Formula, Space group, System, Method, PBEsol energy relative to the mixture of competing phases [meV/atom]
TiRe₄OsN₂, P-3m1, compare: mixture, PBEsol against the same mixture, 63